DFT results

When Tb₁₂P₃Se₁₀ in No. 166 is calculated with r2SCAN, the density is 7.44 g/cm³, the energy above competing phases is 50 meV/atom and the states at Fermi level is 0.30 per eV per atom.